Simulation summary

## α-quartz GeO2 (space group #152), substitutional Mg impurity at the Ge site, charge -1, spin 1/2, about C2 symmetry, nucleus: Ge with 4 O at 1.73 to 1.74 Å, 4.43 Å from the atom with the most spin, mean of 2 alike
DD-PBE0 on HSE06 geometries results
C_Q(⁷³Ge): 9.48 MHz
N↑ − N↓ in the atom's Voronoi cell: 0.000 electrons

## amorphous Ga-Zn oxide (Ga:Zn = 1:1), O atom (bonded to 3 Ga; 2.12 Å from the defect) at an O vacancy (charge +2; the missing O was bonded to 2 Ga and 1 Zn; nearest metals Ga at 2.0 Å, Ga at 2.1 Å, Zn at 2.5 Å, Ga at 3.3 Å and Ga at 3.4 Å)
LAK on r2SCAN geometries results
remark: such values missed their lab check; a learned potential made the glass
¹⁷O NMR quadrupolar coupling parameter C_Q: 5.53 MHz

## the reaction SiICH3* → SiCH3* + I* on Mo/Si-terminated tetragonal MoSi2(110)
harmonic transition-state theory on r2SCAN+rVV10//rev-vdW-DF2 results
remark: the same calculation in rev-vdW-DF2 missed its lab check on barriers; the saddle has no imaginary mode on a rigid slab
lg(k_fwd/s⁻¹) at 200 °C: 12.4
lg(k_fwd/s⁻¹) at 300 °C: 12.4
lg(k_fwd/s⁻¹) at 400 °C: 12.4
log10 of the reverse rate constant in s⁻¹ at 300 °C, per site at unit coverages: 6.7

## antipolar orthorhombic (Pbca) HfO2 with Mg on 3.12% of the cation sites, compensating vacancies on 1.56% of the O sites and uncompensated vacancies on 1.56% of the O sites, stress-free, one quasi-random Hf31MgO62 cell
r2SCAN+rVV10 results
unit-cell volume per cation site: 32.78 Å³

## aqueous conversion of [Cr(C2H6NO)(H2O)4]²⁺ (octahedral, quartet, ligand bound by 1 alcohol O and 1 amine N) to [Cr(C2H7NO)(OH)(H2O)3]²⁺ (octahedral, quartet, ligand bound by 1 alcohol OH and 1 amine N, protonated at coordinated alcohol O), balanced by liquid water; ligand, in any protonation state: ethanolamine
r2SCAN-D4/SMD//B3LYP-D4 with no outer waters results
remark: not checked against measurements
standard Gibbs energy change (ΔG°, 25 °C): 8.6 kJ/mol

## amorphous InGaZnO4 with 6.9 OH/nm², band of the bend of OH bonded to Ga (mixed with the bend of OH bonded to two Zn; one mode per cell) at the reacting site before the step O-SiH3* + H2O → O-SiH2(OH)* + H2 (earlier: SiH3(NiPr2) binds at O-H and loses NiPr2 as HNiPr2), cell covering 1.2 square nanometres
r2SCAN+rVV10 results
remark: such values missed their lab check in r2SCAN+rVV10; one small patch, and a learned potential made the glass
harmonic vibrational frequency: 814 cm⁻¹

## the gas-phase ligand exchange W(CH3)3F3 + Al(CH3)3 → W(CH3)4F2 + Al(CH3)2F
ωB97M-V//ωB97X-D3(BJ) results
remark: not checked against measurements
298 K enthalpy of the transition structure for elementary step 1 of 2 on the singlet PES relative to infinitely separated reactants: -49.4 kJ/mol

## diamond (C), Co substitutional, q = -2, 2S = 3, no scattering by free electrons or holes
r2SCAN + T-matrix and Boltzmann transport results
remark: this method missed its lab check on dopants that give free carriers; leaves out scattering by the defect's spin or reorientation
defect concentration for a 10% reduction in lattice thermal conductivity at room temperature: 1.4e+18 cm^-3
defect concentration for a 50% reduction in lattice thermal conductivity at room temperature: 2.1e+19 cm^-3

## Ge(111), with one H on each top Ge atom, etch step (*Ge)GeH2F + H(g) → *Ge• + GeH3F(g) (H• breaking the last Ge-Ge back bond), 1.25 nm² cell
RPBE//r2SCAN+rVV10 results
remark: not checked against measurements
adsorption energy before reaction (negative if bound): 0.03 eV
reaction energy ΔE = E(separated products) − E(separated reactants): -1.41 eV
E(adsorbed products) − E(separated reactants): -1.28 eV
desorption energy of the product molecule: -0.13 eV

## reaction Ir(EtCp)(chd)* → Ir(cyclo[CH2CHCHCHCHCH])(EtCp)* + H* on Ir(111) precovered with 5.0 O per nm², 1.61 nm² cell, chd: 1,3-cyclohexadiene
harmonic transition-state theory on r2SCAN+rVV10//rev-vdW-DF2 results
remark: the same calculation in rev-vdW-DF2 missed its lab check on clean surfaces' barriers; an adsorbed state may be short-lived; may be too fast, as any rise to the separated fragments isn't counted
lg(k_fwd/s⁻¹) at 200 °C: 9.0
lg(k_fwd/s⁻¹) at 300 °C: 9.7
lg(k_fwd/s⁻¹) at 400 °C: 10.1

## the reaction SiH2Cl2* → SiHCl2* + H* on Si-terminated C54-TiSi2(111) precovered with 4.4 CH3CH(CH3)O per nm², 1.36 nm² cell
optB88-vdW//rev-vdW-DF2 results
remark: the same calculation in rev-vdW-DF2 missed its lab check on clean surfaces' barriers; the layer has a lower arrangement that the search missed; the surface itself rearranges; counts from the reactant's rearranged layer; the top may be too high, as its layer is in a higher form than the reactant's; the search may have missed a lower arrangement of the layer; getting through the layer probably has a higher barrier
transition-state energy referenced to the vapour-phase reactant: 0.87 eV

## TaP (space group #109), self-supporting film (orientation (001), thickness 2.85 nm), thickness: 20 atomic layers, surfaces: nonequivalent, top termination: Ta
PBEsol + non-self-consistent spin-orbit coupling on rescaled r2SCAN geometries results
remark: functionals differ widely on its moments
g(E_F), electronic density of states per atom at the Fermi level: 0.303 states/(eV atom)